Calculated properties

At the PBEsol on r2SCAN+rVV10 geometries level, a free-standing (112) slab of tetragonal (P42/nmc) Hf0.5Zr0.5O2 with 8 cation layers (indices defined for lattice constants 3.6, 3.6, 5.2 Å, hafnium and zirconium occupying alternate planes, double-sided adsorption with 4 H2O per side in a 37 Å² cell) (remark: not checked against measurements; it may have no barrier to the lower form; only metastable) shows a total energy referenced to the bulk monoclinic (P21/c) crystal and isolated H2O molecules at T = 0 K of -83.1 meV per cation. At the LDA on r2SCAN+rVV10 geometries level, an M-phase (P21/c) ZrO2 (011) film with 8 layers of metal ions and vacuum on both sides (with 3 adsorbed H2O per face in a 38 Å² surface unit cell) (remark: not checked against measurements) shows a total energy referenced to the bulk monoclinic (P21/c) crystal and isolated H2O molecules at T = 0 K of -156.6 meV per cation. According to PBEsol on r2SCAN+rVV10 geometries, an M-phase (P21/c) HfO2 (111) film with 5 layers of metal ions and vacuum on both sides (with 2 adsorbed H2O per face in a 49 Å² surface unit cell) (remark: not checked against measurements) has a total energy referenced to the bulk monoclinic (P21/c) crystal and isolated H2O molecules at T = 0 K of 89.9 meV per cation.